First-principles data

compound, symmetry, system, method, remark, result
HfMoGa, I4mm, -, HSE06, -, softest optical mode frequency at q = 0 (negative if unstable) 153.1 cm-1
cubic TaAlBa2O6, Fm-3m, P = 2 GPa, r²SCAN, -, "softest optical mode frequency at q = 0 (negative if unstable) 143.2 cm-1; relative permittivity ε_r (electronic contribution, averaged over directions) 4.319; static refractive index n(0) averaged over directions 2.078; double refraction (n_e − n_o) 0.000"
HgZn4Se2Te3, R3m, +1.2% uniaxial strain along [11-20], PET-OMat-S+D3(BJ) (machine-learned potential), -, softest optical mode frequency at q = 0 (negative if unstable) 17.78 cm-1
trigonal Ir4Cu3Ge2, P-3m1, -, PBEsol, -, softest optical mode frequency at q = 0 (negative if unstable) 79.37 cm-1
monoclinic AsSb3Se4Te2, Pm, -, PET-OMat-S+D3(BJ) (machine-learned potential), -, softest optical mode frequency at q = 0 (negative if unstable) 34.66 cm-1
WCu2, P6/mmm, on the lattice of TiCu2, HSE06, -, softest optical mode frequency at q = 0 (negative if unstable) 57.83 cm-1
AgPdAl2, Fm-3m, -, LDA, -, softest optical mode frequency at q = 0 (negative if unstable) 112.1 cm-1
C15 V2Ta, Fd-3m, uniaxial strain ∥ [110]: -1%, PBEsol, -, softest optical mode frequency at q = 0 (negative if unstable) 155.3 cm-1
cubic Ru3NbB, Pm-3m, -, HISS+SOC, -, softest optical mode frequency at q = 0 (negative if unstable) 75.64 cm-1
tetragonal In2Sc3N5, I4/mmm, -, LDA, -, softest optical mode frequency at q = 0 (negative if unstable) 96.86 cm-1
monoclinic ZrHf3Y4As4, C2/m, -, PBEsol, -, softest optical mode frequency at q = 0 (negative if unstable) 20.14 cm-1
cubic Ga4P3Sb, P-43m, -, PBEsol, -, softest optical mode frequency at q = 0 (negative if unstable) 76.50 cm-1; directionally averaged lattice thermal conductivity κ_L at 300 K 27.93 W m⁻¹ K⁻¹; mean κ_lat of the monoisotopic crystal at T = 300 K 28.98 W m⁻¹ K⁻¹
InGaCdO4, R3m, -, PBEsol, -, softest optical mode frequency at q = 0 (negative if unstable) 65.03 cm-1
delta-SnAu, P6_3/mmc, -, rev-vdW-DF2, -, softest optical mode frequency at q = 0 (negative if unstable) 47.89 cm-1
Al5P2As3, Cm, -, PET-OMAD-S (machine-learned potential), -, softest optical mode frequency at q = 0 (negative if unstable) 78.48 cm-1
tetragonal VGdO4, P4/nbm, -, PBEsol, -, softest optical mode frequency at q = 0 (negative if unstable) 102.3 cm-1
tetragonal Ag2Sc3Mg, P4/mmm, using the MgSc3Pd2 cell parameters, HSE06, -, softest optical mode frequency at q = 0 (negative if unstable) 87.60 cm-1
orthorhombic Cd4BeSe3Te2, Imm2, -, MACE-MPA-0 (machine-learned potential), -, softest optical mode frequency at q = 0 (negative if unstable) 27.12 cm-1
trigonal Ti3S2Se2Te2, P3m1, -, r²SCAN+D3(BJ), -, softest optical mode frequency at q = 0 (negative if unstable) 22.60 cm-1
monoclinic YBS3, C2/m, +1.5% (001) biaxial strain, r²SCAN, -, softest optical mode frequency at q = 0 (negative if unstable) 103.0 cm-1
tetragonal CuNi5, P4/mmm, -, PBEsol, -, softest optical mode frequency at q = 0 (negative if unstable) 110.5 cm-1
SnGeO4, P21212, -, PBEsol, -, softest optical mode frequency at q = 0 (negative if unstable) 151.0 cm-1; directionally averaged lattice thermal conductivity κ_L at 300 K 14.31 W m⁻¹ K⁻¹; mean κ_lat of the monoisotopic crystal at T = 300 K 14.61 W m⁻¹ K⁻¹
hexagonal GaPtBa, P6_3/mmc, -, PBEsol, -, softest optical mode frequency at q = 0 (negative if unstable) 45.68 cm-1; phonon-limited basal-plane resistivity at 300 K 27.84 μΩ-cm; ρ_ph(300 K) along c 45.84 μΩ-cm; λ_ep 0.536; electronic MFP λ_e (T = 300 K) 4.979 nm
LaMnFePb2, I-4m2, -, r²SCAN, not the ground state, softest optical mode frequency at q = 0 (negative if unstable) -54.03 cm-1
tetragonal AlInCu2Se4, I-4, -, r²SCAN, -, softest optical mode frequency at q = 0 (negative if unstable) 59.99 cm-1
rhombohedral Bi2BeK2Cs2, R-3m, -, PET-MAD-S 1.6 (machine-learned potential), -, softest optical mode frequency at q = 0 (negative if unstable) 16.66 cm-1; directionally averaged lattice thermal conductivity κ_L at 300 K 0.318 W m⁻¹ K⁻¹; basal-plane (⊥ c) lattice thermal conductivity at T = 300 K 0.319 W m⁻¹ K⁻¹; c-axis phonon thermal conductivity κ_ph at T = 300 K 0.315 W m⁻¹ K⁻¹; mean κ_lat of the monoisotopic crystal at T = 300 K 0.318 W m⁻¹ K⁻¹
orthorhombic Ag2AsS3, Imm2, -3% (100) biaxial strain, r²SCAN, -, softest optical mode frequency at q = 0 (negative if unstable) 39.25 cm-1
cubic SnIrTa, F-43m, -, HSE06, -, softest optical mode frequency at q = 0 (negative if unstable) 162.5 cm-1
Cs4AuBr3, Cmmm, -, HSE06, -, softest optical mode frequency at q = 0 (negative if unstable) 23.17 cm-1
Ba2SrCaSe4, P2/m, -, r²SCAN, -, softest optical mode frequency at q = 0 (negative if unstable) 59.88 cm-1; directionally averaged lattice thermal conductivity κ_L at 300 K 4.168 W m⁻¹ K⁻¹; mean κ_lat of the monoisotopic crystal at T = 300 K 4.240 W m⁻¹ K⁻¹
tetragonal Zn2HgMg2S5, I-4m2, P = 1.5 GPa, PBEsol, -, "softest optical mode frequency at q = 0 (negative if unstable) 31.88 cm-1; relative permittivity ε_r (electronic contribution, averaged over directions) 5.777; static refractive index n(0) averaged over directions 2.404; double refraction (n_e − n_o) -0.074"
Pt4S7Te, R3m, -, r²SCAN, -, softest optical mode frequency at q = 0 (negative if unstable) 84.35 cm-1